formula  symmetry  system  theory  remark  result
HfS<sub>2</sub>  #166  -  r²SCAN+rVV10  -  E<sub>exf</sub> 17.1 meV Å⁻²; E<sub>exf</sub> per atom 65 meV atom⁻¹; exfoliation energy E<sub>exf</sub> referenced to a more stable stacking sequence 18.0 meV Å⁻²
Ti<sub>2</sub>AlC  #166  neutral vacant carbon site, at the C-rich extreme  r²SCAN  -  unrelaxed defect formation energy 3.36 eV; ΔM<sub>net</sub> 0.0 μ_B
ThNi<sub>2</sub>Si<sub>2</sub>  #139  (103) surface, Ni-terminated, with Si beneath  r²SCAN  -  Δz of surface Ni (positive away from the slab center) -0.43 Å
(Sr<sub>0.75</sub>Ca<sub>0.25</sub>)<sub>2</sub>SiO<sub>4</sub>  #14  random-alloy phase  r²SCAN  -  formation energy -3.29 eV per atom
Pb<sub>2</sub>(BO<sub>3</sub>)Br  #150  oxygen self-interstitial  HSE06  further charges may be stable  (0/2−) defect level above the top of the valence band 1.45 eV; (0/2−) defect level below the bottom of the conduction band 2.84 eV
ZrS  I41md  (001) surface, ending in S over Zr, from the bulk band edges  r²SCAN  -  EA 4.24 eV
BaZnSnS4  Fdd2  Sn vacancy, site 16b at 0.07 0.38 0.29, in the growth that favours it most  r²SCAN+rVV10 with HSE06 band edges  further charges may be stable  formation energy (E<sub>F</sub> = E<sub>g</sub>/2) 1.86 eV
Ag3PSe4  Pmn21  Br on Se's site, site 2a at 0 0.81 0.07, in the growth that favours it most  r²SCAN with HSE06 band edges  -  E<sub>form</sub> at the VBM (q = +1) 0.75 eV; E<sub>form</sub> at the VBM (q = 0) 1.36 eV; E<sub>form</sub> at the VBM (q = -1) 2.06 eV